DFT results

crystal, space group, system, theory, remark, maximum atom-resolved spin moment [μB], experimental value
W2MoReSeS7, -, 2D sheet, DFT (PBEsol), -, 0.318, -
manganese zinc oxide MnZnO3, R32, -, HSE06 hybrid DFT, -, 2.572, -
lithium manganese oxide Li2MnO2, P-3m1, "(0001) surface plane, 5.2 Å film", DFT (PBE), -, 4.362, -
CrSiS3, -, 2D sheet, DFT-LDA, not the ground state, 3.257, -
VPtSSe3, Pm, -, PBE+D3(BJ), -, 1.083, -
Li16BC15, Fmm2, -, r2SCAN+D3(BJ), -, 0.149, -
rhombohedral BiFeO3, R3c, -, r2SCAN+rVV10, -, 3.746, "ordered moment 3.8 μB (for Fe, approximate)"
Gd2O2Se, P-3m1, "(11-20) surface, 7.7 Å film", DFT (PBEsol), -, 6.777, -
MnPS3, C2/m, "2D sheet, 2 layers", DFT-LDA, not the ground state, 4.181, -
stannite Cu2CoSnS4, -, -, PBE+U, -, 2.578, -
Cd3CoSe2S2, Amm2, -, HSE06 hybrid DFT, -, 2.599, -
w-AlN, -, "neutral aluminum vacancy, under -1.5% of biaxial strain in the (0001) plane, 36-atom cell", DFT (PBE), -, 0.419, -